Simulation summary

When the reaction Zn* + F* + HCOOH(g) → Zn(HCOO)* + HF(g) at the added Zn atom (originally bonded to 5 F) on ZnF2 (110) with one ZnF2 unit added (simulation cell with a 1.65 nm² cross-section parallel to the surface) is calculated with ωB97M-V//r2SCAN+rVV10 (remark: not checked against measurements), the energy of reaction for ligand uptake is -0.61 eV. When the reaction Hf(OCH3)3* + F* + Si(CH3)3(OCH3)(g) → Hf(OCH3)4* + SiF(CH3)3(g) at a top Hf atom (originally bonded to 6 F) on HfF4(-111) surface (simulation cell with a 1.78 nm² cross-section parallel to the surface) is calculated with rev-vdW-DF2//r2SCAN+rVV10 (remark: not checked against measurements; a state may be metastable), the energy of reaction for ligand uptake is -0.06 eV. When the reaction Zr(dmae)2* + F* + Hdmae(g) → Zr(dmae)3* + HF(g) (dmae = 2-dimethylaminoethoxide) at a top Zr atom (originally bonded to 6 F; already out on the surface, 6.4 Å from its lattice site) on fluorinated m-ZrO2(-111), F areal density 18.0 × 10¹⁴ cm⁻² (reconstructed surface, 1.33 nm² cell) is calculated with HSE06-D3(BJ)//r2SCAN+rVV10 (remark: not checked against measurements; crowded by its periodic images; includes a rearrangement of the surface; the surface has many rebuilt forms, and lower ones may exist; the surface is metastable, as it has a lower form), the energy of reaction for ligand uptake is 0.05 eV. We ran RPBE//r2SCAN+rVV10 on the reaction Al(tfac)* + F* + Htfac(g) → Al(tfac)2* + HF(g) (tfac = trifluoroacetylacetonate) at the added Al atom (originally bonded to 5 F) on α-AlF3(01-12) with a single AlF3 ad-unit (simulation cell with a 1.92 nm² cross-section parallel to the surface) (remark: not checked against measurements; a state may be metastable) and found that its energy of reaction for ligand uptake is 0.53 eV.